- bare, unpassivated amorphous InGaZnO4, O atom (bonded to Ru) of intact adsorbed RuO4, adsorbate coverage of 0.86 per nm²: r2SCAN ΔSCF on r2SCAN+rVV10 geometries (remark: not checked against measurements; one small patch, and a learned potential made the glass) initial-state part of the O 1s shift (relative to O bonded to Ru in gaseous RuO4) 0.60 eV
- the aqueous reaction H2O + H12N4O2Si4 (SMILES O[Si]1(O)N[SiH2]N[SiH2]N[SiH2]N1) → Si(OH)3(NHSiH2NHSiH2NHSiH2NH2), undissociated molecules at 1 mol/L in pure water, no explicit solvent: DLPNO-CCSD(T)/CBS//B3LYP-D4 plus ωB97M-V/SMD solvation (remark: checked against only a few measurements) Gibbs energy of reaction at 25 °C -13.2 kJ/mol
- gaseous AlMe3(PH3): PBE0-D3(BJ) Al-C distance (centre to ligand) 1.976 Å, Al-P distance (centre to ligand) 2.581 Å, intrinsic atomic orbital charge on the central Al 0.96 e, Bader charge on the central Al 2.31 e
- Si vacancy near the Si4O5N2/Si(001) interface, d = 5.0 Å into Si from interface 2, 4 bonded Si neighbours: HISS (remark: one site in one model; a metastable level in HSE06; a nearby site is lower; a lower state of another sort isn't counted; the same calculation in HSE06 missed its lab check) transition level above valence band of Si (+1/0) 0.11 eV
- CoSi2 (Fm-3m, #225), substitutional Cu on the Co site (Cu_{Co}): RPBE on r2SCAN geometries (remark: not checked against measurements) solution energy (against bulk Cu and bulk Co) 1.27 eV
- clean W(110) single-crystal surface, ordered monolayer of the carboxylic acid C13H10O2 (R-COOH → RCOO* + ½ H2, R = biphenyl-4-yl), molecules packed at 4.04 per nm², 2 to a cell: optB88-vdW on rev-vdW-DF2 geometries (remark: not checked against measurements) reaction energy per molecule (from the uncoated surface and the gas, negative if favourable) -3.11 eV
- the intermediate in the aqueous cleavage of the Ge-O bond of Ge(OH)3-OSiH3 (a cluster model of SiGe's oxide) by Cl⁻, 3 further explicit waters, etchant at 1 mol/L, associative path; at this point: adduct: ωB97M-V/SMD//B3LYP-D4 Ge-O Wiberg bond order (bond to the leaving group) 0.58, intrinsic atomic orbital charge on the central Ge 1.63 e, intrinsic atomic orbital charge on the leaving O -0.99 e, Ge-Cl Wiberg bond order (new bond) 0.46
- free-standing (110) slab of polar orthorhombic (Pca21) HfO2 with 8 cation layers, c is the polar axis, O adatoms bound as peroxide, 1 per 36 Å² on each surface: r2SCAN+rVV10 (remark: not checked against measurements) polar displacement in the film's middle as a share of the bulk's (along the bulk's direction) 88 %, polar displacement of the cations relative to the anions in the film's middle (in-plane magnitude) 0.252 Å, polar displacement of the cations relative to the anions in the film's middle (out-of-plane magnitude) 0.003 Å
- gas-phase dissociative ionization e⁻ + SbMe2(iPr) → SbMe(iPr) + CH3⁺ + 2 e⁻: ωB97M-V//ωB97X-D3(BJ) (remark: not checked against measurements) thermochemical threshold energy at 0 K 12.28 eV
- Zn grain boundary diffusion along the Σ9 (221)[1-10] symmetric tilt boundary in fcc Al: PBEsol (remark: the same calculation in r2SCAN missed its lab check) migration barrier of the pair of substitutional Zn and a vacancy on Al sites (along [1-10]) 0.41 eV, migration barrier of the pair of substitutional Zn and a vacancy on Al sites (along [11-4]) 0.55 eV, migration barrier of the Zn interstitial or interstitialcy (along [1-10]) 0.39 eV, migration barrier of the Zn interstitial or interstitialcy (along [11-4]) 0.82 eV
- polar orthorhombic (Pca21) Hf0.5Zr0.5O2 with In on 12.5% of the cation sites and Nb on 12.5% of the cation sites, zero external stress, one special quasi-random Hf12Zr12In4Nb4O64 cell, domain-wall-free switching with interchange of the spacer and polar layers: r2SCAN+rVV10 (remark: not checked against measurements) energy of the reversed state relative to the start, with the dopants left in place -0.6 meV per formula unit, spontaneous polarization (half the charge switched along c) 53.6 μC/cm²
- zinc-blende AlAs (F-43m), O on As's site, charge +1, O relaxed off the site: r2SCAN displacement of O from the lattice site 0.58 Å
- Ag (Fm-3m), coherent twin boundary on (111), under 3% compressive strain along the plane's normal, counting the work against that constant stress: r2SCAN (remark: not checked against measurements) fault energy 14.6 mJ/m²
- Ni6 cluster adsorbed on clean TiN(100), most stable flat-lying geometry: r2SCAN+rVV10 shortest Ni-Ni distance within the cluster 2.40 Å, shortest distance to a surface N atom 1.83 Å, net Bader charge on the cluster -0.48 e, net Hirshfeld spin moment on the cluster 0.0 μB, adhesion energy against the free cluster frozen in this shape (positive if bound) 10.96 eV
- In-Ga-Zn oxide (amorphous, 1:3:2 metal atomic ratio), O atom (of a hydroxyl; neighbours Ga at 1.85 Å (which has 4 O), Zn at 2.00 Å (3 O); H at 0.983 Å; 0.98 Å from the defect) at interstitial H (charge -1; as a hydroxyl; nearest metals Ga at 2.5 Å, Zn at 2.5 Å, Ga at 2.6 Å, In at 3.0 Å and Zn at 3.4 Å): HSE06 on r2SCAN geometries (remark: such values missed their lab check; a learned potential made the glass; metals trap two of the electrons, and in HSE06 such forms are almost never as stable as charge +1) quadrupole coupling C_Q of ¹⁷O -6.33 MHz, field-gradient asymmetry η 0.86
- the gas-phase dissociation GaMe2(OPh) → GaMe2 + OPh: PBE0-D3(BJ)//ωB97X-D3(BJ) (remark: not checked against measurements) bond dissociation energy at 0 K 3.34 eV
- Si(100)-(2×1):H with one H per dimer atom, reaction [C4H9O3P]H* + HfCl4 → [C4H9O3P]HfCl3* + HCl at a full inhibitor layer of butylphosphonic acid (bound by BuPO3H2 + H* → PC4H10O3* + H2; 5.1 per nm²), less one molecule per cell,, surface cell area 1.18 nm²: rev-vdW-DF2//r2SCAN+rVV10 (remark: not checked against measurements) reaction energy (from the separated reactants to the separated products) 0.55 eV
- wurtzite AlN (P63mc, #186), substitutional Mo on the Al site (Mo_{Al}), lowest formation energy configuration for each q: DD-r2SCAN (remark: not checked against measurements) relaxation volume (charge -1, Fermi level at the valence band top) 9.6 Å³, relaxation volume (charge -1, Fermi level at the conduction band bottom) 2.6 Å³, slope of the formation energy with tensile biaxial strain in the (001) plane (charge -1, Fermi level at the valence band top) -356 meV/%, slope of the formation energy with tensile strain under uniaxial stress along [100] (charge -1, Fermi level at the valence band top, minimum over orientations) -145 meV/%, slope of the formation energy with tensile strain under uniaxial stress along [100] (charge -1, Fermi level at the valence band top, maximum over orientations) -118 meV/%
- AlPd (201) surface (P213, #198), outer planes as cut: Pd/Pd/Pd/Al at depths of 0.0/0.4/0.6/0.8 Å: RPBE//rev-vdW-DF2 (remark: not checked against measurements) work function 4.1 eV
- gaseous MgCl, name: magnesium monochloride: CCSD(T)//ωB97X-D3(BJ) (remark: not checked against measurements) vertical ionization energy 7.77 eV, adiabatic ionization energy 7.70 eV, vertical electron affinity 1.49 eV, adiabatic electron affinity 1.59 eV, anion vertical detachment energy 1.71 eV
- In-Ga-Zn oxide (amorphous, 1:1:2 metal atomic ratio), O atom (bonded to 1 Ga and 3 Zn; 3.81 Å from the defect) at an O vacancy holding one H (charge +1; as H on metal; the missing O was bonded to 1 In and 2 Zn; nearest metals Zn at 1.8 Å, In at 2.0 Å, Zn at 2.8 Å, Zn at 2.9 Å and Zn at 3.0 Å): LAK on r2SCAN geometries (remark: such values missed their lab check; a learned potential made the glass) quadrupole coupling C_Q of ¹⁷O 1.13 MHz
- amorphous In-Ga oxide (In:Ga = 3:1), In atom (bonded to 5 O and 1 H; to 6 O without the defect; 2.02 Å from the defect) at an O vacancy holding one H (charge +1; as H on metal; the missing O was bonded to 3 In and 1 Ga; nearest metals In at 2.1 Å, In at 2.4 Å, In at 2.5 Å, Ga at 3.2 Å and Ga at 3.4 Å): r2SCAN (remark: such values missed their lab check, which had only other elements; a learned potential made the glass; includes a lasting rearrangement of the glass; the sign means little, as η is near 1) quadrupole coupling C_Q of ¹¹⁵In -125 MHz, field-gradient asymmetry η 0.93
- m-O2Zr, migration of the B interstitial, path: the lowest for long-range travel along one line, charge +3: PBEsol (remark: a rival form or path lies close; not checked against measurements) lowest principal value of the saddle's elastic dipole less the ground state's orientation average (positive if it expands the crystal) -12.1 eV, middle principal value of the saddle's elastic dipole less the ground state's orientation average (positive if it expands the crystal) -5.4 eV, highest principal value of the saddle's elastic dipole less the ground state's orientation average (positive if it expands the crystal) 4.4 eV
- SiCl3F_ads → SiCl2F_ads + Cl_ads on silicon-terminated TiSi2(111) with the C54 structure: RPBE//rev-vdW-DF2 (remark: the reactant is unbound in this method, so this means little) activation barrier from the adsorbed reactant 0.91 eV